DFT results

formula; symmetry; system; theory; remark; result
TiCr3Te8; R-3m; -; r2SCAN+rVV10; -; "density of states within about 0.4 eV of the Fermi level 0.401 states/eV per atom; largest spin moment on one atom 3.090 μB"
Ca₆Sn₂NS; Fm3̄m; Al_Sn defect, 1 in 8; MS-B86bl; -; density of states within about 0.4 eV of the Fermi level 0.474 states/eV per atom
Zr2In9; P-3; neutral In vacancy (11-fold site), 33-atom cell; hybrid DFT (HSE06); -; density of states within about 0.4 eV of the Fermi level 0.341 states/eV per atom
ordered HfSe₁.₄Te₀.₆; P3m1; neutral V_Te defect (site 3 of 3), 45-atom cell; HSE06+D3(BJ); -; density of states within about 0.4 eV of the Fermi level 0.245 states/eV per atom
SrPdP; P6̄m2; neutral Hᵢ defect, 24-atom cell; DFT (r2SCAN); doubtful; density of states within about 0.4 eV of the Fermi level 0.348 states/eV per atom
CaLaIr; Pnma; -; OFR2; -; density of states within about 0.4 eV of the Fermi level 0.610 states/eV per atom
W2MoVTe8; Imm2; neutral W vacancy, 24-atom cell; r2SCAN+rVV10; -; "density of states within about 0.4 eV of the Fermi level 0.500 states/eV per atom; spin polarisation near the Fermi level -8.99 %; net spin moment of the cell 1.803 μB; largest spin moment on one atom 1.264 μB"
Sr4YSe5; I4/m; neutral Sr interstitial, 30-atom cell; SCAN; -; density of states within about 0.4 eV of the Fermi level 0.325 states/eV per atom
ordered CuGa₀.₅Al₁.₅; P4̄m2; neutral V_Al defect (site 3 of 3), 48-atom cell; HSE12s; -; density of states within about 0.4 eV of the Fermi level 0.290 states/eV per atom
TaNi₆Zn; P4/mmm; W_Ta defect, 1 in 4; MS-PBEl; -; density of states within about 0.4 eV of the Fermi level 0.677 states/eV per atom
Ba₂Zn; I4/mmm; Ag_Zn defect, 1 in 9; DFT (r2SCAN); -; density of states within about 0.4 eV of the Fermi level 0.931 states/eV per atom
Ta₅VCo₁₀; Immm; -; hybrid DFT (HSE06); -; "density of states within about 0.4 eV of the Fermi level 0.338 states/eV per atom; spin polarisation near the Fermi level 29.83 %; largest spin moment on one atom 1.403 μB"
MgFeIr₂; Fm3̄m; neutral V_Fe defect, 32-atom cell; hybrid DFT (HSE06); -; "density of states within about 0.4 eV of the Fermi level 0.400 states/eV per atom; spin polarisation near the Fermi level -5.74 %; net spin moment of the cell 30.73 μB; largest spin moment on one atom 3.703 μB"
Sc₅Te₂; Cmcm; -; r2SCAN+SOC; -; density of states within about 0.4 eV of the Fermi level 0.965 states/eV per atom
Zr2TiTe6; -; sheet; BEEF-vdW; doubtful; density of states within about 0.4 eV of the Fermi level 0.351 states/eV per atom
Fe₃Pt₂Ni₇; P4̄m2; Co_Fe defect (next to 8 Ni and 4 Pt), 16.7% Co; OFR2; -; "density of states within about 0.4 eV of the Fermi level 0.907 states/eV per atom; spin polarisation near the Fermi level -61.81 %; net spin moment of the cell 28.28 μB; largest spin moment on one atom 3.083 μB"
Ru7Rh2Pt; P-6m2; -; r2SCAN+rVV10; -; density of states within about 0.4 eV of the Fermi level 0.957 states/eV per atom
MoCuAl₄; I4/mmm; -; DFT (r2SCAN); -; density of states within about 0.4 eV of the Fermi level 0.162 states/eV per atom
Mg2WRh3; P4/mmm; -; r2SCAN+rVV10; -; density of states within about 0.4 eV of the Fermi level 0.580 states/eV per atom
Co₈Ga; I4/mmm; -; vdW-DF2; -; "density of states within about 0.4 eV of the Fermi level 1.027 states/eV per atom; spin polarisation near the Fermi level -56.18 %; largest spin moment on one atom 1.466 μB"
Ir3Ge; I4/mcm; -; r2SCAN-L; -; density of states within about 0.4 eV of the Fermi level 0.633 states/eV per atom
SrAg₄Zn; P3m1; -; hybrid DFT (HSE06); -; density of states within about 0.4 eV of the Fermi level 0.349 states/eV per atom
LaNi3Cu; Imma; neutral Ni vacancy (8-fold site), 30-atom cell; DFT-PBEsol; -; density of states within about 0.4 eV of the Fermi level 0.843 states/eV per atom
BaSnS3; Pm-3m; -; SCAN; -; density of states within about 0.4 eV of the Fermi level 0.401 states/eV per atom
Ca₃ZnAl₃Ge₂; P31m; -; DFT-PBEsol; -; density of states within about 0.4 eV of the Fermi level 0.319 states/eV per atom
TaPt2S2Se4; P3m1; -; rVV10; -; density of states within about 0.4 eV of the Fermi level 0.307 states/eV per atom
ZrPd₆Si₄; P6̄m2; -; DFT (r2SCAN); -; density of states within about 0.4 eV of the Fermi level 0.377 states/eV per atom
Ni₅Si₂; Cccm; -; hybrid DFT (HSE06); -; density of states within about 0.4 eV of the Fermi level 0.323 states/eV per atom
V₆IrNi; Pm3̄; Mn_Ir defect, 1 in 4; DFT-PBEsol; -; density of states within about 0.4 eV of the Fermi level 0.976 states/eV per atom
MgAu8Al2; P-1; neutral Mg-on-Al antisite, 33-atom cell; HISS; -; density of states within about 0.4 eV of the Fermi level 0.202 states/eV per atom
Co₇Cu; R3̄m; Fe_Co defect (site 4 of 4), 3.57% Fe; r2SCAN+rVV10; -; "density of states within about 0.4 eV of the Fermi level 0.723 states/eV per atom; spin polarisation near the Fermi level -61.66 %; net spin moment of the cell 51.84 μB; largest spin moment on one atom 2.967 μB"
Fe₃Sn₂Ge; P6/mmm; In_Ge defect, 1 in 6; WC; not the ground state; "density of states within about 0.4 eV of the Fermi level 0.857 states/eV per atom; spin polarisation near the Fermi level -29.32 %; largest spin moment on one atom 1.976 μB"